Calculated properties

RuRe$_{2}$O$_{6}$ (ruthenium rhenium oxide) (Pbcn) | r2SCAN | modulus of rigidity: 153 GPa | modulus of elasticity in tension: 387 GPa
HfGeO$_{4}$ (I4$_{1}$/a) | r2SCAN | calculated E$_{g}$^dir: 5.14 eV